Computed values

compound  method  remark  result
surface reaction MoO₂Cl₂(ads) + BH₂(ads) → MoO₂Cl(ads) + BH₂Cl(ads) on Mo(111)  harmonic transition-state theory on r2SCAN+rVV10//rev-vdW-DF2  the same calculation in rev-vdW-DF2 missed its lab check on barriers; the saddle has no imaginary mode on a rigid slab; the barrier may be too low, as DFT didn't follow the whole path; the saddle is mainly another motion than the bond's breaking  base-10 logarithm of the per-site forward rate constant in s⁻¹ at 200 °C and unit coverages -5.2; base-10 logarithm of the per-site forward rate constant in s⁻¹ at 300 °C and unit coverages -2.0; base-10 logarithm of the per-site forward rate constant in s⁻¹ at 400 °C and unit coverages 0.3; log10(k_rev/s⁻¹) at 300 °C, per site at unit coverages 3.2
loss of the CH₃C(O)CC(CH₃)O ligand from adsorbed Ir(CH₃C(O)CC(CH₃)O)(CO)₂, giving Ir(CO)₂* + CH₃C(O)CC(CH₃)O*, on Ir(211)  harmonic transition-state theory on RPBE//rev-vdW-DF2  -  decadic logarithm of the forward rate coefficient in s⁻¹ at 200 °C 9.0; decadic logarithm of the forward rate coefficient in s⁻¹ at 300 °C 9.6; decadic logarithm of the forward rate coefficient in s⁻¹ at 400 °C 10.0; log10(k_rev/s⁻¹) at 300 °C, per site at unit coverages 1.8
*Al(C₂H₅)₂(CH₃O) → *Al(C₂H₅)₂ + *CH₃O on the Al-terminated (110) facet of Al₃Ta  harmonic transition-state theory on r2SCAN+rVV10//rev-vdW-DF2  the same calculation in rev-vdW-DF2 missed its lab check on barriers  decadic logarithm of the forward rate coefficient in s⁻¹ at 200 °C 6.9; decadic logarithm of the forward rate coefficient in s⁻¹ at 300 °C 8.3; decadic logarithm of the forward rate coefficient in s⁻¹ at 400 °C 9.0; log10(k_rev/s⁻¹) at 300 °C, per site at unit coverages 13.1; base-10 logarithm of the reactive sticking coefficient at 300 °C 0.0
*WO₂F₂ → *WO₂F + *F over W(110)  harmonic transition-state theory on RPBE//rev-vdW-DF2  -  decadic logarithm of the forward rate coefficient in s⁻¹ at 200 °C 5.3; decadic logarithm of the forward rate coefficient in s⁻¹ at 300 °C 6.7; decadic logarithm of the forward rate coefficient in s⁻¹ at 400 °C 7.6; log10(k_rev/s⁻¹) at 300 °C, per site at unit coverages 4.9; base-10 logarithm of the reactive sticking coefficient at 300 °C 0.0
surface reaction CCHCHCHCCH₂CH₂CHO(ads) + O(ads) → CCHCHCHCCH₂CH₂CO(ads) + OH(ads) on Rh(111)  harmonic transition-state theory on rev-vdW-DF2  this method missed its lab check on barriers  base-10 logarithm of the per-site forward rate constant in s⁻¹ at 200 °C and unit coverages 4.6; base-10 logarithm of the per-site forward rate constant in s⁻¹ at 300 °C and unit coverages 6.2; base-10 logarithm of the per-site forward rate constant in s⁻¹ at 400 °C and unit coverages 7.3; log10(k_rev/s⁻¹) at 300 °C, per site at unit coverages 2.1
decomposition of surface-bound Ru(cyclo-C(CH₂)CHCHCHCH) to adsorbed Ru and adsorbed cyclo-C(CH₂)CHCHCHCH on ruthenium (0001)  harmonic transition-state theory on optB88-vdW//rev-vdW-DF2  the same calculation in rev-vdW-DF2 missed its lab check on barriers; DFT didn't follow the whole path  decadic logarithm of the forward rate coefficient in s⁻¹ at 200 °C 8.4; decadic logarithm of the forward rate coefficient in s⁻¹ at 300 °C 9.2; decadic logarithm of the forward rate coefficient in s⁻¹ at 400 °C 9.7; log10(k_rev/s⁻¹) at 300 °C, per site at unit coverages 4.9
loss of one H atom from adsorbed Ti(NH₂)Cl₃ to the N/Ti-terminated TiN(100) surface, leaving Ti(NH)Cl₃* and H*  harmonic transition-state theory on r2SCAN+rVV10//rev-vdW-DF2  the same calculation in rev-vdW-DF2 missed its lab check on barriers  decadic logarithm of the forward rate coefficient in s⁻¹ at 200 °C -0.8; decadic logarithm of the forward rate coefficient in s⁻¹ at 300 °C 1.6; decadic logarithm of the forward rate coefficient in s⁻¹ at 400 °C 3.3; log10(k_rev/s⁻¹) at 300 °C, per site at unit coverages 6.2
*Al(C₂H₅)Cl → *AlCl + *C₂H₅ on the Al-terminated (100) facet of RuAl  harmonic transition-state theory on RPBE//rev-vdW-DF2  -  decadic logarithm of the forward rate coefficient in s⁻¹ at 200 °C 4.7; decadic logarithm of the forward rate coefficient in s⁻¹ at 300 °C 6.1; decadic logarithm of the forward rate coefficient in s⁻¹ at 400 °C 7.1; log10(k_rev/s⁻¹) at 300 °C, per site at unit coverages 8.2